First-principles data

MgSc2B6 in P6/mmm; mBEEF; near-Fermi-level density of states (DOS, window half-width ≈ 0.2 eV): 0.173 states/eV per atom
Ta₂WMoO₁₁ in R3m, 2D form, 1-layer slab; HLE17; calculated E_gap: 2.92 eV